DFT results

When substitutional Mo on the Pd site in B2 PdIn (1 in 16) is calculated with r2SCAN, the substitution energy E_sub is 2.1 eV.
We ran PBEsol on CaAg2Se2 in P-3m1 and found that its calculated max. energy gap near E_F is 0.481 eV and its calculated HOMO-LUMO gap is 0.481 eV.